Calculations on Am2Pd3AuSi4 (P-4m2, #115) with r2SCAN yield a resistivity times mean free path along worst axis of 20.7 ×10⁻¹⁶ Ω m².
Calculations on Ce2CoGe (P2_1/m, #11) with r2SCAN yield a resistivity times mean free path along worst axis of 33.2 ×10⁻¹⁶ Ω m² and a spin polarisation of current of 24 %.
With r2SCAN, we obtain for La3Zn2Ga3 (Cmcm, #63) a resistivity times mean free path along worst axis of 86.8 ×10⁻¹⁶ Ω m².
With r2SCAN, we obtain for La2Pd3AgAl4 (P-4m2) a resistivity times mean free path along worst axis of 27.0 ×10⁻¹⁶ Ω m².
Calculations on CaY2Au4Al (R-3m) with r2SCAN yield a resistivity times mean free path along worst axis of 20.4 ×10⁻¹⁶ Ω m².
With r2SCAN, we obtain for CaSc4 (I4/mmm) a resistivity times mean free path along worst axis of 883 ×10⁻¹⁶ Ω m².
Calculations on Hf6TiSb2 (P-62m, #189) with r2SCAN yield a resistivity times mean free path along worst axis of 119 ×10⁻¹⁶ Ω m².
Calculations on Sr2Pd3Zn (P6_3/mmc, #194) with r2SCAN yield a resistivity times mean free path along worst axis of 25.2 ×10⁻¹⁶ Ω m².
With r2SCAN+rVV10, we obtain for La2AgBi (P4/mmm, #123) a resistivity times mean free path along worst axis of 24.3 ×10⁻¹⁶ Ω m² and a spin polarisation of current of -9 %.
With r2SCAN, we obtain for Mg3Pd7 (C2/m, #12) a resistivity times mean free path along worst axis of 22.0 ×10⁻¹⁶ Ω m².
Calculations on Li2Ni12P7 (P-6, #174) with r2SCAN yield a resistivity times mean free path along worst axis of 26.6 ×10⁻¹⁶ Ω m².
With r2SCAN, we obtain for ScRhSn (P-62m) a resistivity times mean free path along worst axis of 24.8 ×10⁻¹⁶ Ω m².
With r2SCAN, we obtain for Sr2RhAg3Sn4 (P-4m2, #115) a resistivity times mean free path along worst axis of 68.6 ×10⁻¹⁶ Ω m².
Calculations on Cu2Al5 (C2/c) with r2SCAN yield a resistivity times mean free path along worst axis of 21.3 ×10⁻¹⁶ Ω m².
Calculations on Pd8Cu2S (Immm, #71) with r2SCAN yield a resistivity times mean free path along worst axis of 15.5 ×10⁻¹⁶ Ω m².
With r2SCAN, we obtain for SrSc4Au5 (P4/mmm) a resistivity times mean free path along worst axis of 34.1 ×10⁻¹⁶ Ω m².
Calculations on BaGa3 (P6_3/mmc, #194) with r2SCAN yield a resistivity times mean free path along worst axis of 33.0 ×10⁻¹⁶ Ω m².
With r2SCAN, we obtain for ScIrZn (Cmcm, #63) a resistivity times mean free path along worst axis of 21.5 ×10⁻¹⁶ Ω m².
With r2SCAN, we obtain for MgHfCo2 (P4/mmm, #123) a resistivity times mean free path along worst axis of 45.1 ×10⁻¹⁶ Ω m².
With r2SCAN, we obtain for HfZr2Ni4P4 (Pm, #6) a resistivity times mean free path along worst axis of 91.8 ×10⁻¹⁶ Ω m².
With r2SCAN, we obtain for SmRh4B4 (P4_2/nmc, #137) a resistivity times mean free path along worst axis of 20.7 ×10⁻¹⁶ Ω m².
Calculations on CsCe2NiS5 (Immm, #71) with r2SCAN yield a resistivity times mean free path along worst axis of 245 ×10⁻¹⁶ Ω m².
Calculations on Sr2CaRh2 (Immm, #71) with r2SCAN yield a resistivity times mean free path along worst axis of 30.4 ×10⁻¹⁶ Ω m².
With r2SCAN+rVV10, we obtain for TlSn5Br12 (C2/m, #12) a resistivity times mean free path along worst axis of 887 ×10⁻¹⁶ Ω m² and a spin polarisation of current of -97 %.
With r2SCAN+rVV10, we obtain for Ba2ZnSb (Amm2, #38) a resistivity times mean free path along worst axis of 193 ×10⁻¹⁶ Ω m² and a spin polarisation of current of 9 %.
With r2SCAN, we obtain for SrZnGa2Al (I-4m2, #119) a resistivity times mean free path along worst axis of 36.3 ×10⁻¹⁶ Ω m².
Calculations on YFe2Ga3 (Cmcm, #63) with r2SCAN yield a resistivity times mean free path along worst axis of 36.5 ×10⁻¹⁶ Ω m².
With r2SCAN, we obtain for MgNi3Sn3 (R-3, #148) a resistivity times mean free path along worst axis of 18.7 ×10⁻¹⁶ Ω m².
With r2SCAN, we obtain for ScZrFe10 (Pmmm, #47) a resistivity times mean free path along worst axis of 17.0 ×10⁻¹⁶ Ω m² and a spin polarisation of current of 38 %.
With r2SCAN, we obtain for Zr2Rh3In2 (R-3m) a resistivity times mean free path along worst axis of 27.6 ×10⁻¹⁶ Ω m².
Calculations on Zr2Mo4In3C3 (C2/c) with r2SCAN yield a resistivity times mean free path along worst axis of 44.0 ×10⁻¹⁶ Ω m².
With r2SCAN, we obtain for Fe4GaGe3 (R3) a resistivity times mean free path along worst axis of 29.6 ×10⁻¹⁶ Ω m² and a spin polarisation of current of 51 %.